Computed values

Formula; Symmetry; Case; Method; Remark; Result
Sr2ZrO2Se2; I4/mmm, #139; -; r2SCAN; -; "VRH shear modulus G 51.24 GPa; Hill Young's modulus EH 125.7 GPa; elastic stiffness constant C11 196.0 GPa; elastic stiffness constant C12 79.50 GPa; elastic stiffness constant C13 25.39 GPa"
Sr2CPNIBr; Pm, #6; -; MACE-MPA-0 (machine-learned potential); -; "VRH shear modulus G 10.56 GPa; Hill Young's modulus EH 28.17 GPa; Poisson's ratio from the Hill-averaged bulk and shear moduli 0.334; polycrystalline longitudinal elastic wave velocity vl 3.441 km s⁻¹; vt (polycrystal) 1.718 km s⁻¹; Debye characteristic temperature from elastic data 186.6 K"
La6GeBi2; Amm2, #38; -; SevenNet-0 (machine-learned potential); doubtful; "VRH shear modulus G 8.10 GPa; Hill Young's modulus EH 22.96 GPa; Poisson's ratio from the Hill-averaged bulk and shear moduli 0.417; polycrystalline longitudinal elastic wave velocity vl 2.795 km s⁻¹; vt (polycrystal) 1.055 km s⁻¹; Debye characteristic temperature from elastic data 110.5 K"
SrPd2ZnAl; I-4m2, #119; -; PET-OMat-S (machine-learned potential); -; "VRH shear modulus G 17.70 GPa; Hill Young's modulus EH 48.88 GPa; elastic stiffness constant C11 88.16 GPa; elastic stiffness constant C12 48.51 GPa; elastic stiffness constant C13 64.44 GPa; elastic stiffness constant C33 90.12 GPa"
IrSeF; P3m1, #156; keeping the IrSF lattice; LDA; doubtful: it relaxed to a cell whose proportions differ from the given one's by over 8%; "VRH shear modulus G 41.93 GPa; Hill Young's modulus EH 114.8 GPa; elastic stiffness constant C11 271.7 GPa; elastic stiffness constant C12 129.7 GPa; elastic stiffness constant C13 126.3 GPa; elastic stiffness constant C33 133.1 GPa"
Ca2CdO3; Immm; on the lattice of Ca2MgO3; LDA; -; "VRH shear modulus G 86.68 GPa; Hill Young's modulus EH 225.5 GPa; Poisson's ratio from the Hill-averaged bulk and shear moduli 0.301; polycrystalline longitudinal elastic wave velocity vl 7.401 km s⁻¹; vt (polycrystal) 3.951 km s⁻¹"
Ti2Fe7; Fmmm, #69; -; EAM (force field); -; "VRH shear modulus G 68.38 GPa; Hill Young's modulus EH 180.5 GPa; Poisson's ratio from the Hill-averaged bulk and shear moduli 0.320; polycrystalline longitudinal elastic wave velocity vl 6.086 km s⁻¹; vt (polycrystal) 3.133 km s⁻¹; Debye characteristic temperature from elastic data 445.5 K"
AuNi2Sn3; P63/mmc, #194; -; SevenNet-0 (machine-learned potential); -; "VRH shear modulus G 22.92 GPa; Hill Young's modulus EH 63.65 GPa; elastic stiffness constant C11 111.7 GPa; elastic stiffness constant C12 82.45 GPa; elastic stiffness constant C13 81.10 GPa; elastic stiffness constant C33 153.8 GPa"
ScPt6Ga; P4/mmm, #123; -; SevenNet-l3i5 (machine-learned potential); -; "VRH shear modulus G 63.52 GPa; Hill Young's modulus EH 172.3 GPa; elastic stiffness constant C11 267.1 GPa; elastic stiffness constant C12 169.3 GPa; elastic stiffness constant C13 162.2 GPa; elastic stiffness constant C33 278.9 GPa"
Cs6H2ClF3; Cm, #8; -; SevenNet-0 (machine-learned potential); -; "VRH shear modulus G 8.29 GPa; Hill Young's modulus EH 20.38 GPa; Poisson's ratio from the Hill-averaged bulk and shear moduli 0.229; polycrystalline longitudinal elastic wave velocity vl 2.550 km s⁻¹; vt (polycrystal) 1.512 km s⁻¹; Debye characteristic temperature from elastic data 153.8 K"
Tl2CdZnF6; Fm-3m, #225; -; AM05; -; "VRH shear modulus G 21.46 GPa; Hill Young's modulus EH 58.42 GPa; elastic stiffness constant C11 114.5 GPa; elastic stiffness constant C12 47.84 GPa; elastic stiffness constant C44 15.87 GPa"
Fe2PdNi5; Pbam; -; MACE-MPA-0 (machine-learned potential); -; "VRH shear modulus G 92.62 GPa; Hill Young's modulus EH 240.5 GPa; Poisson's ratio from the Hill-averaged bulk and shear moduli 0.298; polycrystalline longitudinal elastic wave velocity vl 5.987 km s⁻¹; vt (polycrystal) 3.211 km s⁻¹; Debye characteristic temperature from elastic data 468.6 K"
Y3VO6; R3, #146; -; CHGNet 0.3.0 (machine-learned potential); -; "VRH shear modulus G 33.87 GPa; Hill Young's modulus EH 93.44 GPa; elastic stiffness constant C11 201.1 GPa; elastic stiffness constant C12 132.3 GPa; elastic stiffness constant C13 97.81 GPa; elastic stiffness constant C33 142.3 GPa"
C6H18N8O6Se2; P-1, #2; -; r²SCAN+D3(BJ); -; "VRH shear modulus G 10.44 GPa; Hill Young's modulus EH 27.05 GPa; Poisson's ratio from the Hill-averaged bulk and shear moduli 0.295"
Hf3NbZn8; P3m1, #156; -; PET-OMat-S (machine-learned potential); -; "VRH shear modulus G 62.05 GPa; Hill Young's modulus EH 157.6 GPa; elastic stiffness constant C11 202.3 GPa; elastic stiffness constant C12 67.51 GPa; elastic stiffness constant C13 76.66 GPa; elastic stiffness constant C33 182.8 GPa"
RhCu5; C2/m, #12; -; PET-OMat-S (machine-learned potential); -; "VRH shear modulus G 50.91 GPa; Hill Young's modulus EH 137.7 GPa; Poisson's ratio from the Hill-averaged bulk and shear moduli 0.353; polycrystalline longitudinal elastic wave velocity vl 4.859 km s⁻¹; vt (polycrystal) 2.319 km s⁻¹; Debye characteristic temperature from elastic data 336.4 K"
Sr2HfBiO6; P-1, #2; -; SevenNet-0 (machine-learned potential); -; "VRH shear modulus G 58.56 GPa; Hill Young's modulus EH 152.7 GPa; Poisson's ratio from the Hill-averaged bulk and shear moduli 0.304; polycrystalline longitudinal elastic wave velocity vl 5.357 km s⁻¹; vt (polycrystal) 2.844 km s⁻¹; Debye characteristic temperature from elastic data 382.8 K"
KAuCdS2; P2/c, #13; keeping the KAuCdSe2 lattice; PET-MAD-S 1.6 (machine-learned potential); -; "VRH shear modulus G 6.74 GPa; Hill Young's modulus EH 17.45 GPa; Poisson's ratio from the Hill-averaged bulk and shear moduli 0.295; polycrystalline longitudinal elastic wave velocity vl 2.209 km s⁻¹; vt (polycrystal) 1.190 km s⁻¹; Debye characteristic temperature from elastic data 129.0 K"
PbBi3Fe3TiO12; R3, #146; -; MACE-MPA-0 (machine-learned potential); -; "VRH shear modulus G 40.80 GPa; Hill Young's modulus EH 106.6 GPa; elastic stiffness constant C11 206.6 GPa; elastic stiffness constant C12 99.69 GPa; elastic stiffness constant C13 33.28 GPa; elastic stiffness constant C33 128.3 GPa"
SrTaNiAs2; I-4m2, #119; -; MACE-MPA-0 (machine-learned potential); -; "VRH shear modulus G 23.75 GPa; Hill Young's modulus EH 64.13 GPa; elastic stiffness constant C11 112.8 GPa; elastic stiffness constant C12 58.12 GPa; elastic stiffness constant C13 48.18 GPa; elastic stiffness constant C33 108.4 GPa"
Ni2AgCu5; C2/m; -; EAM (force field); -; "VRH shear modulus G 26.58 GPa; Hill Young's modulus EH 74.03 GPa; Poisson's ratio from the Hill-averaged bulk and shear moduli 0.393; polycrystalline longitudinal elastic wave velocity vl 4.082 km s⁻¹; vt (polycrystal) 1.716 km s⁻¹; Debye characteristic temperature from elastic data 249.1 K"
InGa3Sb2As2; R3m, #160; at p = 8 GPa; optPBE-vdW; -; "VRH shear modulus G 28.55 GPa; Hill Young's modulus EH 76.70 GPa; elastic stiffness constant C11 125.2 GPa; elastic stiffness constant C12 63.29 GPa; elastic stiffness constant C13 54.50 GPa; elastic stiffness constant C33 139.6 GPa"
Rn; P63/mmc, #194; -; PET-MAD-S 1.6+D3(BJ) (machine-learned potential); -; "VRH shear modulus G 0.95 GPa; Hill Young's modulus EH 2.61 GPa; elastic stiffness constant C11 4.40 GPa; elastic stiffness constant C12 3.34 GPa; elastic stiffness constant C13 2.63 GPa; elastic stiffness constant C33 6.00 GPa"
Co2Pt3Cu2; R3m, #160; -; EAM (force field); -; "VRH shear modulus G 54.33 GPa; Hill Young's modulus EH 148.4 GPa; elastic stiffness constant C11 278.3 GPa; elastic stiffness constant C12 151.8 GPa; elastic stiffness constant C13 127.9 GPa; elastic stiffness constant C33 284.5 GPa"